{"formula": "PbN3Cl", "sg": "#11", "xc": "LAK", "onset of strong absorption (10 per μm) [eV]": 3.478, "reflectance at 589 nm [%]": 17.06, "refractive index at 589 nm": 2.408, "extinction coefficient at 589 nm": 0.000, "refractive index at 193 nm": 1.828, "extinction coefficient at 193 nm": 1.480}
{"formula": "Pb3MgS2SeTe", "sg": "#107", "case": "+1.6% [110] uniaxial strain", "xc": "r²SCAN0", "onset of strong absorption (10 per μm) [eV]": 2.828, "reflectance at 589 nm [%]": 31.14, "refractive index at 589 nm": 3.525, "extinction coefficient at 589 nm": 0.001, "refractive index at 193 nm": 1.470, "extinction coefficient at 193 nm": 2.198}
{"formula": "ordered Ga0.5Al0.5Se", "sg": "#187", "case": "(0001) biaxial strain, ε = -1%", "xc": "DD-r²SCANH", "onset of strong absorption (10 per μm) [eV]": 3.953, "reflectance at 589 nm [%]": 20.08, "refractive index at 589 nm": 2.624, "extinction coefficient at 589 nm": 0.000, "refractive index at 193 nm": 2.692, "extinction coefficient at 193 nm": 2.196}
{"formula": "HfPbO3", "sg": "#161", "xc": "DFT-HSE06", "onset of strong absorption (10 per μm) [eV]": 4.447, "reflectance at 589 nm [%]": 16.70, "refractive index at 589 nm": 2.382, "extinction coefficient at 589 nm": 0.000, "refractive index at 193 nm": 3.127, "extinction coefficient at 193 nm": 1.752}
{"formula": "α-SeO2", "case": "+6.75% shear deformation between [110] and [001]", "xc": "r²SCAN+rVV10", "onset of strong absorption (10 per μm) [eV]": 4.394, "reflectance at 589 nm [%]": 13.40, "refractive index at 589 nm": 2.155, "extinction coefficient at 589 nm": 0.000, "refractive index at 193 nm": 1.956, "extinction coefficient at 193 nm": 1.270, "lab value": "unstrained SeO2 (P42/mbc): refractive index = 1.76 (at 589 nm)"}
{"formula": "α-quartz SiO2", "sg": "#154", "xc": "DFT-PBEsol", "onset of strong absorption (10 per μm) [eV]": 7.505, "reflectance at 589 nm [%]": 5.391, "refractive index at 589 nm": 1.605, "extinction coefficient at 589 nm": 0.000, "refractive index at 193 nm": 1.812, "extinction coefficient at 193 nm": 0.001, "lab value": "refractive index = 1.553 (quartz, at 589.3 nm, 293 K)"}
{"formula": "ScKC2O6", "sg": "#148", "xc": "DFT-HSE06", "onset of strong absorption (10 per μm) [eV]": 6.683, "reflectance at 589 nm [%]": 5.923, "refractive index at 589 nm": 1.643, "extinction coefficient at 589 nm": 0.000, "refractive index at 193 nm": 2.037, "extinction coefficient at 193 nm": 0.059}
{"formula": "Ga2MgSiO6", "sg": "#146", "xc": "r²SCAN0", "onset of strong absorption (10 per μm) [eV]": 7.616, "reflectance at 589 nm [%]": 7.259, "refractive index at 589 nm": 1.738, "extinction coefficient at 589 nm": 0.000, "refractive index at 193 nm": 1.919, "extinction coefficient at 193 nm": 0.000}
{"formula": "Ag3K3SbAs", "sg": "#160", "case": "at a pressure of 4.5 GPa", "xc": "DFT-HSE06", "onset of strong absorption (10 per μm) [eV]": 2.190, "reflectance at 589 nm [%]": 31.41, "refractive index at 589 nm": 3.509, "extinction coefficient at 589 nm": 0.367, "refractive index at 193 nm": 1.205, "extinction coefficient at 193 nm": 1.479}
{"formula": "HfO3", "sg": "#63", "case": "(010) biaxial strain, ε = -1%", "xc": "MS0", "onset of strong absorption (10 per μm) [eV]": 6.557, "reflectance at 589 nm [%]": 11.56, "refractive index at 589 nm": 2.030, "extinction coefficient at 589 nm": 0.000, "refractive index at 193 nm": 2.629, "extinction coefficient at 193 nm": 0.115}
{"formula": "BiSrO3", "sg": "#12", "xc": "DFT-r2SCAN", "onset of strong absorption (10 per μm) [eV]": 1.390, "reflectance at 589 nm [%]": 11.33, "refractive index at 589 nm": 1.481, "extinction coefficient at 589 nm": 0.725, "refractive index at 193 nm": 2.092, "extinction coefficient at 193 nm": 1.326}
{"formula": "AlIn4P4Sb", "sg": "#44", "xc": "DFT-HSE06", "onset of strong absorption (10 per μm) [eV]": 2.506, "reflectance at 589 nm [%]": 30.74, "refractive index at 589 nm": 3.466, "extinction coefficient at 589 nm": 0.270, "refractive index at 193 nm": 1.438, "extinction coefficient at 193 nm": 2.595}